Computed values

Crystal  Case  Functional  Bader charge of O (one atom 1.3 Å from the defect's centre) [e]  Bader charge of O (one atom 1.5 Å from the defect's centre) [e]  Bader charge of O (one atom 2.3 Å from the defect's centre) [e]  Bader charge of O (one atom 2.5 Å from the defect's centre) [e]  Bader charge of O (one atom 2.6 Å from the defect's centre) [e]  Bader charge of Hf (mean over 2 atoms 2.7 Å from the defect's centre) [e]
baddeleyite-type hafnia  lithium at an interstitial site adjacent to zirconium on the hafnium site, charge state +1  r²SCAN  -1.35  -1.33  -1.30  -1.35  -1.39  2.63